First-principles data

| crystal | space group | case | functional | remark | computed energy gap [eV] |
|---|---|---|---|---|---|
| Ni4 O5 Zn1 | - | (001) surface slab, ~7 Å thick ({110} of the parent cubic lattice) | PBEsol+SOC | not the ground state | 0.00 |
| (10-11)-oriented Mg2 O8 P2 Sr1 surface | P-3 | film 11.8 angstroms in thickness | HSE06 hybrid DFT | - | 6.00 |
| Cu2 Ni3 Pd3 Pt4 | I4/mmm | - | r2SCAN meta-GGA | - | 0.00 |
| Ta6Mo2W3Co | Immm | - | HSE06 hybrid DFT | - | 0.00 |
| Mg4TeSeCl4 | C2/m | - | r²SCAN+D4 | - | 2.28 |
| (110)-oriented Ga1 In1 La1 Y1 surface | P4mm | film 10.4 angstroms in thickness | HSE06 hybrid DFT | - | 0.00 |
| (010)-oriented Br1 Ca1 I2 K1 surface | P2₁/m | film 4.6 angstroms in thickness | HSE03 | - | 4.88 |
| Ti8Ta | I4/mmm | (110) surface, 12.2 Å film | HSE06 hybrid DFT | - | 0.00 |